First-principles data

| compound | symmetry | system | method | remark | result |
|---|---|---|---|---|---|
| GaAs | F-43m | antimony at a substitutional gallium site at the extrinsic stacking fault on the (111) plane, q = 0 | HSE06 on r2SCAN geometries (VASP) | not checked against measurements | E_seg at the site nearest the fault plane, negative for binding -0.172 eV; segregation energy at the lowest-energy site near the fault (negative = bound) -0.174 eV |
| ZnTe | F-43m | Li interstitial at the (111) coherent twin boundary, rotation-type twin, total supercell charge +1 | PBEsol on r2SCAN geometries | not checked against measurements | minimum segregation energy over sites in the planar fault, for the side of the polar fault on which the defect has the lower energy, negative if bound to the fault -0.017 eV |